Simulation summary

hexagonal-diamond Ge, ε_biax = -0.75% in the (0001) plane by SevenNet-l3i5 (machine-learned potential) -> min. optical phonon freq. at Γ (imag. as negative) 65.01 cm^-1